* CdICl (space group Pna21): r2SCAN mean atomic volume 38.0 Å³/atom
* F2KLi (space group I-42d): r2SCAN formation energy per atom -3.00 eV atom⁻¹
* orthorhombic cadmium diphosphide: r²SCAN, at 0 K, by one route Ps 28.6 μC/cm2
* AlHgMg2 (space group P4/mmm): r²SCAN, for the best-conducting or the mean polarisation lowest plasmon energy for the most conductive or the average polarisation 11.89 eV
* Na2RuONBr5 (space group Pmn21), no spin: r²SCAN+rVV10 formation energy per atom -0.94 eV atom⁻¹
* LaRu2Si2 (space group I4/mmm): r2SCAN electrical resistivity at 300 K 16.7 μΩ cm
* B2CaMgO6Rb2 (space group P-3m1): HSE06 high-frequency dielectric constant ε∞ 2.80, lowest Γ-point optical vibrational wavenumber 77 cm-1, highest Γ-point phonon frequency including LO–TO splitting 1302 cm-1
* GeSe4Zn2 (space group P-42m): DD-RSH-CAM with spin-orbit coupling theoretical Eg^dir − Eg (DD-RSH-CAM) 0.00 eV